Computed values

1. non-crystalline InGaZnO4, Zn atom (bonded to 5 O; 3.97 Å from the defect) at an O vacancy (charge +2; the missing O was bonded to 1 In, 1 Ga and 2 Zn; nearest metals Zn at 1.9 Å, Ga at 2.1 Å, Zn at 2.5 Å, In at 3.0 Å and Ga at 3.1 Å): LAK on r2SCAN geometries (remark: such values missed their lab check; a learned potential made the glass; the sign means little, as η is near 1) ⁶⁷Zn quadrupole coupling constant (C_Q) -13.9 MHz
2. amorphous 1:1:4 indium-gallium-zinc oxide, Zn atom (bonded to 5 O at 2.00 to 2.12 Å), no defects, quench #1: r2SCAN with semicore states (remark: such values missed their lab check; a learned potential made the glass) ⁶⁷Zn quadrupole coupling constant (C_Q) 15.3 MHz
3. amorphous oxide of In and Zn in the atomic ratio 1:3, Zn atom (bonded to 4 O; 2.53 Å from the defect) at interstitial H (charge -1; as a hydroxyl; nearest metals Zn at 2.4 Å, Zn at 2.5 Å, Zn at 2.6 Å, Zn at 2.6 Å and Zn at 2.7 Å): DFT (r2SCAN) (remark: such values missed their lab check; a learned potential made the glass; it may ionize in a larger cell; metals trap two of the electrons, and in HSE06 such forms are almost never as stable as charge +1) ⁶⁷Zn quadrupole coupling constant (C_Q) -16.3 MHz, EFG asymmetry parameter η 0.85
4. amorphous Ga-Zn oxide (Ga:Zn = 1:2), Zn atom (bonded to 4 O; 3.41 Å from the defect) at an O vacancy holding two H (charge 0; as two H on metals; the missing O was bonded to 1 Ga and 3 Zn; nearest metals Zn at 1.6 Å, Ga at 1.9 Å, Zn at 1.9 Å, Zn at 3.0 Å and Zn at 3.2 Å): HSE06 on r2SCAN geometries (remark: such values missed their lab check; a learned potential made the glass) ⁶⁷Zn quadrupole coupling constant (C_Q) 32.6 MHz
5. amorphous Ga-Zn oxide (Ga:Zn = 2:1), Zn atom (bonded to 4 O; 2.60 Å from the defect) at interstitial H (charge -1; as a hydroxyl; nearest metals Zn at 2.6 Å, Zn at 2.6 Å, Zn at 2.6 Å, Zn at 2.7 Å and Zn at 2.7 Å): LAK on r2SCAN geometries (remark: such values missed their lab check; a learned potential made the glass; metals trap two of the electrons, and in HSE06 such forms are almost never as stable as charge +1; includes a lasting rearrangement of the glass) ⁶⁷Zn quadrupole coupling constant (C_Q) -35.6 MHz
6. amorphous 1:1:2 indium-gallium-zinc oxide, Zn atom (bonded to 4 O at 1.90 to 2.14 Å), no defects, quench #6: DFT (r2SCAN) (remark: such values missed their lab check; a learned potential made the glass) ⁶⁷Zn quadrupole coupling constant (C_Q) 34.1 MHz, EFG asymmetry parameter η 0.75
7. amorphous 1:3:6 indium-gallium-zinc oxide, Zn atom (bonded to 3 O and 1 H; to 4 O without the defect; 1.84 Å from the defect) (the higher in coupling of 2 such) at an O vacancy holding one H (charge +1; as H on metal; the missing O was bonded to 1 Ga and 3 Zn; nearest metals Zn at 1.7 Å, Zn at 1.9 Å, Zn at 2.2 Å, Ga at 2.9 Å and Zn at 2.9 Å): HSE06 on r2SCAN geometries (remark: such values missed their lab check; a learned potential made the glass; the sign means little, as η is near 1) ⁶⁷Zn quadrupole coupling constant (C_Q) -24.0 MHz
8. amorphous oxide of In and Zn in the atomic ratio 1:1, Zn atom (bonded to 4 O; 3.26 Å from the defect) at an O vacancy (charge 0; the missing O was bonded to 3 In and 1 Zn; nearest metals Zn at 1.9 Å, In at 2.1 Å, In at 2.2 Å, In at 2.7 Å and Zn at 3.3 Å): DFT (r2SCAN) (remark: such values missed their lab check; a learned potential made the glass; the structure isn't a minimum in HSE06; it may ionize in a larger cell) ⁶⁷Zn quadrupole coupling constant (C_Q) -16.8 MHz, EFG asymmetry parameter η 0.55
9. amorphous In-Ga-Zn oxide (In:Ga:Zn = 5:1:6), Zn atom (bonded to 4 O; 3.17 Å from the defect) at an O vacancy holding two H (charge +2; as one H on metal and a hydroxyl; the missing O was bonded to 2 In and 1 Ga; nearest metals Ga at 1.7 Å, In at 2.1 Å, Zn at 3.2 Å, In at 3.3 Å and Zn at 3.4 Å): DFT (r2SCAN) (remark: such values missed their lab check; a learned potential made the glass) ⁶⁷Zn quadrupole coupling constant (C_Q) 26.9 MHz, EFG asymmetry parameter η 0.64
10. amorphous oxide of Ga and Zn in the atomic ratio 1:5, Zn atom (bonded to 4 O at 1.96 to 2.02 Å), no defects, quench #1: r2SCAN with semicore states (remark: such values missed their lab check; a learned potential made the glass) ⁶⁷Zn quadrupole coupling constant (C_Q) 17.0 MHz
11. amorphous oxide of In and Zn in the atomic ratio 1:2, Zn atom (bonded to 5 O; 3.62 Å from the defect) at interstitial H (charge -1; as H on metal; nearest metals In at 1.9 Å, In at 1.9 Å, In at 3.1 Å, Zn at 3.1 Å and Zn at 3.2 Å): DFT (r2SCAN) (remark: such values missed their lab check; a learned potential made the glass; usually not the lowest form at this charge) ⁶⁷Zn quadrupole coupling constant (C_Q) 12.2 MHz, EFG asymmetry parameter η 0.23